DFT results

CsCe2Cl6 (P-31m) by r2SCAN+U shifted to the HSE06 gap => n_⊥c (λ = 589 nm) 1.50, refractive index n_c at 589 nm 1.63